First-principles data

r2SCAN gives Pd2Au2In (C2/m) a Pd 4d orbital occupancy per atom of 9.4, a centre of gravity of the occupied Pd 4d states with respect to the Fermi energy of -2.55 eV, an Au 5d orbital occupancy per atom of 9.7, a centre of gravity of the occupied Au 5d states with respect to the Fermi energy of -4.63 eV, an In 5s orbital occupancy per atom of 1.2 and a centre of gravity of the occupied In 5s states with respect to the Fermi energy of -6.59 eV.
r2SCAN+U gives Fe4YbBaO7 (P21) a Fe 3d orbital occupancy per atom of 6.1, a mean energy of the filled iron 3d states measured from the valence band edge of -4.56 eV, an O 2p orbital occupancy per atom of 5.2 and a mean energy of the filled oxygen 2p states measured from the valence band edge of -4.10 eV.
r2SCAN+rVV10 gives InHg2TlBr4 (P1) a Tl 6s orbital occupancy per atom of 2.0, a mean energy of the filled thallium 6s states measured from the valence band edge of -4.64 eV, a Tl 6p orbital occupancy per atom of 1.0, a Hg 5d orbital occupancy per atom of 10, a mean energy of the filled mercury 5d states measured from the valence band edge of -5.16 eV and an In 5s orbital occupancy per atom of 0.9.
r2SCAN gives Be3Os2Fe (P63/mmc) a Fe 3d orbital occupancy per atom of 6.8, a centre of gravity of the occupied Fe 3d states with respect to the Fermi energy of -2.86 eV, an Os 5d orbital occupancy per atom of 6.8 and a centre of gravity of the occupied Os 5d states with respect to the Fermi energy of -3.81 eV.
r2SCAN+rVV10 predicts that CsAs2Te4 (P1) has a Te 5s orbital occupancy per atom of 1.9, a mean energy of the filled tellurium 5s states measured from the valence band edge of -10.62 eV, a Te 5p orbital occupancy per atom of 4.2 and a mean energy of the filled tellurium 5p states measured from the valence band edge of -2.18 eV.
r2SCAN+U predicts that Sr2UF8 (C2/m) has a U 6d orbital occupancy per atom of 1.1, a mean energy of the filled uranium 6d states measured from the valence band edge of -5.55 eV, a U 5f orbital occupancy per atom of 2.6, a mean energy of the filled uranium 5f states measured from the valence band edge of -0.94 eV, a F 2p orbital occupancy per atom of 5.6 and a mean energy of the filled fluorine 2p states measured from the valence band edge of -4.09 eV.
r2SCAN gives Sn13Pd4Ca7 (P4/m) a Pd 4d orbital occupancy per atom of 9.4, a centre of gravity of the occupied Pd 4d states with respect to the Fermi energy of -3.61 eV, a Sn 5s orbital occupancy per atom of 1.5, a centre of gravity of the occupied Sn 5s states with respect to the Fermi energy of -7.32 eV, a Sn 5p orbital occupancy per atom of 3.1 and a centre of gravity of the occupied Sn 5p states with respect to the Fermi energy of -2.56 eV.
r2SCAN+rVV10 gives LuSCl (Pmmn) a Lu 5d orbital occupancy per atom of 1.8, a Lu 4f orbital occupancy per atom of 14, a mean energy of the filled lutetium 4f states measured from the valence band edge of -3.57 eV, a S 3p orbital occupancy per atom of 4.7, a mean energy of the filled sulfur 3p states measured from the valence band edge of -1.68 eV and a Cl 3p orbital occupancy per atom of 5.4.
r2SCAN+rVV10 gives LiTlHPO3 (C2) a Tl 6s orbital occupancy per atom of 1.8, a mean energy of the filled thallium 6s states measured from the valence band edge of -2.57 eV, a Tl 6p orbital occupancy per atom of 0.6, a mean energy of the filled thallium 6p states measured from the valence band edge of -2.84 eV, a H 1s orbital occupancy per atom of 1.1 and a mean energy of the filled hydrogen 1s states measured from the valence band edge of -4.14 eV.
r2SCAN predicts that Sc3N2S (P-3m1) has a Sc 3d orbital occupancy per atom of 1.5, a centre of gravity of the occupied Sc 3d states with respect to the Fermi energy of -3.85 eV, a N 2p orbital occupancy per atom of 4.3, a centre of gravity of the occupied N 2p states with respect to the Fermi energy of -4.24 eV, a S 3p orbital occupancy per atom of 4.8 and a centre of gravity of the occupied S 3p states with respect to the Fermi energy of -5.01 eV.
r2SCAN predicts that Ta7Cu10Ga34 (Cmmm) has a Ga 4p orbital occupancy per atom of 2.1 and a centre of gravity of the occupied Ga 4p states with respect to the Fermi energy of -4.08 eV.
r2SCAN predicts that La6In2Ga (P-62m) has a La 5d orbital occupancy per atom of 2.1, a centre of gravity of the occupied La 5d states with respect to the Fermi energy of -1.13 eV, a La 4f orbital occupancy per atom of 0.1, a centre of gravity of the occupied La 4f states with respect to the Fermi energy of -0.70 eV, an In 5s orbital occupancy per atom of 1.2 and a centre of gravity of the occupied In 5s states with respect to the Fermi energy of -5.12 eV.